First-principles data

Within DFT-PBEsol, the RbGeO6I(11-20) surface (P312) (7.6 Å film) is found to have an electron affinity of 5.59 eV.
the K2CdSiTe4(100) surface (I-42m) (12.7 Å film) was studied in DFT-PBEsol, where its electron affinity equals 4.00 eV.
Within DFT (LDA), the GaAl3N2P2(010) surface (Cm) (3.5 Å film) is found to have an electron affinity of 3.22 eV.
A sheet of BiSb2GaTe6 (P1) (2 layers) was studied in HSE12s (remark: doubtful: this k-mesh is coarse for a metal), where its electron affinity equals 4.54 eV.
Within DFT-PBEsol, the InAl4P2As3(010) surface (Cm) (4.0 Å film) is found to have an electron affinity of 3.79 eV.
the Rb2PdF3Cl(110) surface (Amm2) (3.5 Å film) was studied in vdW-DF3-opt1, where its electron affinity equals 3.06 eV.
A two-dimensional (2D) nanosheet of SbBO3 (P-1) (1 layer) was studied in HSE03, where its electron affinity equals 2.16 eV.
Within HSE06+D3(BJ), a two-dimensional (2D) nanosheet of In2Ga4Te3Se3 (Cm) (1 layer) (remark: doubtful) is found to have an electron affinity of 3.68 eV.
Within HSE06+D3, a sheet of TeO3 (C2/m) (1 layer) is found to have an electron affinity of 5.98 eV.
the Sr2MnTeO6(100) surface (I4/m) (5.6 Å film) was studied in DFT-PBEsol (remark: not the ground state), where its electron affinity equals 4.02 eV.
Within hybrid DFT (HSE06), the MgMnBi2S4Br2(100) surface (C2/m) (12.5 Å film) (remark: not the ground state) is found to have an electron affinity of 3.73 eV.
A two-dimensional (2D) nanosheet of Zr6PS9Te2 (far pair) was studied in DFT-PBEsol (remark: doubtful), where its electron affinity equals 5.06 eV.